Task: estimate the AM05 result for the (110) surface of CTaZr [C2/m] (9.1 Å thin film) (remark: doubtful: it includes the strain energy of another functional's geometry).
Answer: surface energy σ 3.0 J/m^2